First-principles data

formula & system & method & remark & quadrupole coupling C_Q of ¹⁷O [MHz] & field-gradient asymmetry η \\
\hline
amorphous InGaZnO4 generated with a cooling rate of 270 K/ps & O atom (bonded to 2 In and 1 Ga; 3.44 Å from the defect) at an O vacancy (charge 0; the missing O was bonded to 2 In and 1 Ga; nearest metals In at 1.7 Å, In at 2.1 Å, Ga at 2.4 Å, Ga at 3.1 Å and Ga at 3.4 Å) & r2SCAN & such values missed their lab check; a learned potential made the glass; the structure isn't a minimum in HSE06 & 5.79 & 0.52 \\